vdW-DF3-opt1 predicts that monoclinic Y2H2SeS3 (Pm) (-0.75% strain applied along the [010] axis) has a strain energy of 0.309 meV/atom and an axial stress under uniaxial loading (tensile positive) of -0.567 GPa.
MACE-MPA-0 (machine-learned potential) gives monoclinic HgTlInSnI4 (Cm) a bulk elastic modulus of 6 GPa.
HSE06 predicts that trigonal InGa2AsSb2 (P3m1) (-3.6% (0001) biaxial strain, out-of-plane dimension fixed) has a mean density of states in a window of roughly ±0.2 eV centred on EF of 0.037 states/eV per atom.
rVV10 gives PbHgSe2 (R3m) an E_form of -0.15 eV/atom.